## InGaZnO4 in a low-density amorphous state at 5.53 g/cm³, O atom (bonded to 3 In and 1 Ga; 2.92 Å from the defect) at an O vacancy (charge 0; the missing O was bonded to 2 In and 1 Ga; nearest metals In at 1.5 Å, Ga at 1.7 Å, In at 2.5 Å, Zn at 3.2 Å and In at 3.5 Å)
DFT-r2SCAN results
remark: such values missed their lab check; a learned potential made the glass
electric quadrupole coupling constant C_Q of the O-17 nucleus: 4.10 MHz
quadrupole asymmetry parameter η: 0.60

## a-InGaO (In:Ga = 1:5), O atom (of a hydroxyl; neighbours Ga at 1.96 Å (which has 5 O), In at 2.15 Å (6 O); H at 0.995 Å; 1.0 Å from the defect) at interstitial H (charge +1; as a hydroxyl; nearest metals Ga at 2.4 Å, Ga at 2.5 Å, In at 2.5 Å, Ga at 2.8 Å and Ga at 2.9 Å)
DFT-r2SCAN results
remark: such values missed their lab check; a learned potential made the glass
electric quadrupole coupling constant C_Q of the O-17 nucleus: 5.35 MHz
quadrupole asymmetry parameter η: 0.73

## amorphous phase of In-Ga-Zn-O with 1:1:2 cation stoichiometry, O atom (bonded to 1 In, 1 Ga and 2 Zn at 1.89 to 2.49 Å), sample 2, generated by quenching, no defect introduced
LAK on r2SCAN geometries results
remark: such values missed their lab check; a learned potential made the glass
electric quadrupole coupling constant C_Q of the O-17 nucleus: 3.90 MHz

## amorphous In-Ga-Zn oxide (In:Ga:Zn = 1:3:2), O atom (bonded to 1 In and 2 Ga; 3.98 Å from the defect) at an O vacancy (charge +2; the missing O was bonded to 2 In, 1 Ga and 1 Zn; nearest metals In at 2.1 Å, Ga at 2.2 Å, Zn at 2.5 Å, Zn at 3.6 Å and In at 3.6 Å)
LAK on r2SCAN geometries results
remark: such values missed their lab check; a learned potential made the glass
electric quadrupole coupling constant C_Q of the O-17 nucleus: 3.91 MHz

## amorphous In-Ga-Zn oxide (In:Ga:Zn = 5:1:6), O atom (bonded to 1 In and 3 Zn at 2.00 to 2.11 Å), defect-free, quenched sample 2
DFT-r2SCAN results
remark: such values missed their lab check; a learned potential made the glass
electric quadrupole coupling constant C_Q of the O-17 nucleus: -3.40 MHz
quadrupole asymmetry parameter η: 0.28

## amorphous phase of In-Ga-Zn-O with 2:1:1 cation stoichiometry, O atom (bonded to 3 In at 2.00 to 2.11 Å), sample 5, generated by quenching, no defect introduced
r2SCAN with semicore states results
remark: such values missed their lab check; a learned potential made the glass
electric quadrupole coupling constant C_Q of the O-17 nucleus: 4.74 MHz

## amorphous phase of In-Ga-Zn-O with 3:1:2 cation stoichiometry, O atom (of a hydroxyl; neighbours In at 2.20 Å (which has 6 O), In at 2.20 Å (4 O), In at 2.25 Å (6 O); H at 0.999 Å; 1.0 Å from the defect) at an O vacancy holding two H (charge +2; as one H on metal and a hydroxyl; the missing O was bonded to 2 In, 1 Ga and 1 Zn; nearest metals In at 2.0 Å, In at 2.2 Å, Ga at 2.2 Å, Zn at 2.9 Å and Ga at 3.4 Å)
HSE06 on r2SCAN geometries results
remark: such values missed their lab check; a learned potential made the glass
electric quadrupole coupling constant C_Q of the O-17 nucleus: -4.39 MHz
quadrupole asymmetry parameter η: 0.57

## amorphous phase of In-Ga-Zn-O with 4:2:3 cation stoichiometry, O atom (neighbours Ga at 1.89 Å (which has 4 O), Ga at 2.11 Å (5 O), In at 2.16 Å (5 O), Zn at 2.17 Å (4 O); 1.68 Å from the defect) at an O vacancy (charge +2; the missing O was bonded to 1 In, 1 Ga and 1 Zn; nearest metals Zn at 2.0 Å, Ga at 2.5 Å, In at 2.5 Å, Zn at 3.2 Å and Ga at 3.6 Å)
LAK on r2SCAN geometries results
remark: such values missed their lab check; a learned potential made the glass
electric quadrupole coupling constant C_Q of the O-17 nucleus: 2.58 MHz
quadrupole asymmetry parameter η: 0.49

## a-GaZnO (Ga:Zn = 2:1), O atom (bonded to 2 Ga and 2 Zn at 1.86 to 2.13 Å), sample 1, generated by quenching, no defect introduced
LAK on r2SCAN geometries results
remark: such values missed their lab check; a learned potential made the glass
electric quadrupole coupling constant C_Q of the O-17 nucleus: -1.66 MHz

## a-GaZnO (Ga:Zn = 1:5), O atom (bonded to 1 Ga and 3 Zn; 3.21 Å from the defect) at interstitial H (charge -1; as a hydroxyl; nearest metals Zn at 2.3 Å, Zn at 2.4 Å, Ga at 2.5 Å, Zn at 2.5 Å and Zn at 2.6 Å)
HSE06 on r2SCAN geometries results
remark: such values missed their lab check; a learned potential made the glass; it may ionize in a larger cell; metals trap two of the electrons, and in HSE06 such forms are almost never as stable as charge +1; includes a lasting rearrangement of the glass
electric quadrupole coupling constant C_Q of the O-17 nucleus: 1.57 MHz

## amorphous In-Ga-Zn oxide (In:Ga:Zn = 4:1:1), O atom (bonded to 4 In; 4.00 Å from the defect) at interstitial H (charge -1; as H on metal; nearest metals In at 1.8 Å, In at 1.9 Å, Zn at 3.1 Å, In at 3.3 Å and Ga at 3.3 Å)
HSE06 on r2SCAN geometries results
remark: such values missed their lab check; a learned potential made the glass; usually not the lowest form at this charge
electric quadrupole coupling constant C_Q of the O-17 nucleus: -2.07 MHz

## amorphous phase of In-Ga-Zn-O with 2:2:1 cation stoichiometry, O atom (bonded to 2 In and 1 Ga; 3.39 Å from the defect) at interstitial H (charge +1; as a hydroxyl; nearest metals Zn at 2.3 Å, In at 2.5 Å, Zn at 2.6 Å, In at 2.6 Å and In at 2.8 Å)
LAK on r2SCAN geometries results
remark: such values missed their lab check; a learned potential made the glass
electric quadrupole coupling constant C_Q of the O-17 nucleus: 4.73 MHz

## amorphous In-Zn oxide (In:Zn = 1:1), O atom (bonded to 3 In and 1 Zn; 2.93 Å from the defect) at an O vacancy holding one H (charge +1; as H on metal; the missing O was bonded to 2 In and 1 Zn; nearest metals In at 2.0 Å, Zn at 2.1 Å, In at 2.2 Å, In at 3.1 Å and Zn at 3.7 Å)
DFT-r2SCAN results
remark: such values missed their lab check; a learned potential made the glass
electric quadrupole coupling constant C_Q of the O-17 nucleus: 1.60 MHz
quadrupole asymmetry parameter η: 0.63

## a-InGaO (In:Ga = 1:1), O atom (bonded to 3 In and 1 Ga; to 2 In and 1 Ga without the defect; 3.76 Å from the defect) at interstitial H (charge -1; as H on metal; nearest metals Ga at 1.8 Å, In at 2.0 Å, In at 2.7 Å, In at 3.1 Å and In at 3.4 Å)
DFT-r2SCAN results
remark: such values missed their lab check; a learned potential made the glass; usually not the lowest form at this charge; includes a lasting rearrangement of the glass; the sign means little, as η is near 1
electric quadrupole coupling constant C_Q of the O-17 nucleus: 2.95 MHz
quadrupole asymmetry parameter η: 0.99

## a-GaZnO (Ga:Zn = 1:2), O atom (bonded to 1 Ga and 3 Zn; 2.78 Å from the defect) at interstitial H (charge -1; as a hydroxyl; nearest metals Zn at 2.4 Å, Ga at 2.4 Å, Zn at 2.4 Å, Zn at 2.7 Å and Zn at 2.7 Å)
DFT-r2SCAN results
remark: such values missed their lab check; a learned potential made the glass; metals trap two of the electrons, and in HSE06 such forms are almost never as stable as charge +1
electric quadrupole coupling constant C_Q of the O-17 nucleus: 3.31 MHz
quadrupole asymmetry parameter η: 0.74

## amorphous In-Zn oxide (In:Zn = 1:3), O atom (bonded to 3 In and 1 Zn; 3.69 Å from the defect) at interstitial H (charge +1; as a hydroxyl; nearest metals Zn at 2.3 Å, Zn at 2.4 Å, Zn at 2.4 Å, Zn at 2.6 Å and Zn at 2.6 Å)
HSE06 on r2SCAN geometries results
remark: such values missed their lab check; a learned potential made the glass
electric quadrupole coupling constant C_Q of the O-17 nucleus: -1.86 MHz

## a-InGaO (In:Ga = 1:2), O atom (bonded to 3 Ga; 3.21 Å from the defect) at interstitial H (charge +1; as a hydroxyl; nearest metals Ga at 2.4 Å, Ga at 2.4 Å, Ga at 2.7 Å, Ga at 2.8 Å and Ga at 3.0 Å)
HSE06 on r2SCAN geometries results
remark: such values missed their lab check; a learned potential made the glass; includes a lasting rearrangement of the glass
electric quadrupole coupling constant C_Q of the O-17 nucleus: 3.98 MHz

## amorphous phase of In-Ga-Zn-O with 10:1:1 cation stoichiometry, O atom (bonded to 2 In and 1 Ga; 2.36 Å from the defect) at an O vacancy holding one H (charge +1; as H on metal; the missing O was bonded to 2 In, 1 Ga and 1 Zn; nearest metals In at 2.1 Å, Zn at 2.2 Å, In at 2.2 Å, Ga at 2.4 Å and In at 3.6 Å)
HSE06 on r2SCAN geometries results
remark: such values missed their lab check; a learned potential made the glass
electric quadrupole coupling constant C_Q of the O-17 nucleus: 4.56 MHz

## a-GaZnO (Ga:Zn = 5:1), O atom (bonded to 2 Ga and 1 Zn; 2.84 Å from the defect) at an O vacancy (charge +2; the missing O was bonded to 3 Ga and 1 Zn; nearest metals Ga at 1.9 Å, Zn at 2.4 Å, Ga at 2.4 Å, Ga at 2.5 Å and Ga at 3.2 Å)
LAK on r2SCAN geometries results
remark: such values missed their lab check; a learned potential made the glass
electric quadrupole coupling constant C_Q of the O-17 nucleus: 5.36 MHz

## glassy Ga2O3, O atom (bonded to 4 Ga at 1.88 to 2.15 Å), sample 3, generated by quenching, no defect introduced
LAK on r2SCAN geometries results
remark: such values missed their lab check; a learned potential made the glass
electric quadrupole coupling constant C_Q of the O-17 nucleus: 2.97 MHz

## amorphous phase of In-Ga-Zn-O with 3:1:1 cation stoichiometry, O atom (bonded to 2 In, 1 Ga and 1 Zn; 3.56 Å from the defect) at an O vacancy (charge 0; the missing O was bonded to 2 In and 1 Zn; nearest metals In at 1.3 Å, In at 2.2 Å, Zn at 2.8 Å, Ga at 3.2 Å and In at 3.5 Å)
DFT-r2SCAN results
remark: such values missed their lab check; a learned potential made the glass; includes a lasting rearrangement of the glass
electric quadrupole coupling constant C_Q of the O-17 nucleus: -4.13 MHz
quadrupole asymmetry parameter η: 0.47

## amorphous phase of In-Ga-Zn-O with 2:1:2 cation stoichiometry, O atom (bonded to 2 In and 2 Zn; 3.42 Å from the defect) at interstitial H (charge -1; as a hydroxyl; nearest metals Zn at 2.6 Å, In at 2.7 Å, In at 2.7 Å, Zn at 2.9 Å and In at 2.9 Å)
LAK on r2SCAN geometries results
remark: such values missed their lab check; a learned potential made the glass; it may ionize in a larger cell; metals trap two of the electrons, and in HSE06 such forms are almost never as stable as charge +1
electric quadrupole coupling constant C_Q of the O-17 nucleus: 1.18 MHz

## amorphous phase of In-Ga-Zn-O with 5:1:3 cation stoichiometry, O atom (bonded to 1 In and 3 Zn; 2.66 Å from the defect) at interstitial H (charge +1; as a hydroxyl; nearest metals Zn at 2.3 Å, In at 2.6 Å, In at 2.7 Å, In at 2.7 Å and Zn at 3.0 Å)
HSE06 on r2SCAN geometries results
remark: such values missed their lab check; a learned potential made the glass
electric quadrupole coupling constant C_Q of the O-17 nucleus: -2.55 MHz

## amorphous phase of In-Ga-Zn-O with 1:4:1 cation stoichiometry, O atom (bonded to 2 Ga and 1 Zn; 2.76 Å from the defect) at an O vacancy holding one H (charge -1; as H on metal; the missing O was bonded to 1 In and 2 Ga; nearest metals Ga at 1.4 Å, In at 1.9 Å, Ga at 2.1 Å, In at 3.4 Å and Ga at 3.5 Å)
HSE06 on r2SCAN geometries results
remark: such values missed their lab check; a learned potential made the glass; metals trap two of the electrons, and in HSE06 such forms are almost never as stable as charge +1
electric quadrupole coupling constant C_Q of the O-17 nucleus: 6.23 MHz